First-principles data

Formula, Space group, Functional, Result
C26H28CdN4O8, "P-1, triclinic", r2SCAN+rVV10, electron effective mass m* 24.00 m0
La2Ni5Si4, "Fmmm, orthorhombic", r²SCAN, average La Bader charge 1.51 e; average Ni Bader charge -0.62 e; average Si Bader charge 0.02 e